Zr2Ni2Au (P4/mbm) | hybrid DFT (HSE06) (remark: doubtful: it includes the strain energy of another functional's geometry) | E$_{f}$ -0.57 eV/atom
Cs$_{2}$HgClBr$_{3}$ (1 0 0) surface (Immm, no. 71), 13.6 Å thick | r2SCAN+SOC (remark: doubtful: it includes the strain energy of another functional's geometry) | surface energy σ 0.15 J/m2